r²SCAN gives orthorhombic CaLaPd10 intermetallic (space group #47) a plasma frequency of 4.14 eV, an rms Fermi velocity ⟨v_F²⟩^(1/2) of 3.54 ×10⁵ m/s, a product of resistivity and mean free path of 11.3 ×10⁻¹⁶ Ω m², an ω_p,min of 3.45 eV, a plasma frequency along the direction where it is highest of 4.97 eV and a resistivity–mean free path product along the best axis of 7.41 ×10⁻¹⁶ Ω m².
r2SCAN+rVV10 gives monoclinic lithium lead thorium selenide (Li2PbThSe4) (space group #10) a distance to the convex hull of 39 meV atom⁻¹, an atomisation energy per atom of 4.36 eV/atom, a volumetric mass density of 6.37 g/cc and a formation energy with SOC of -1.396 eV/atom.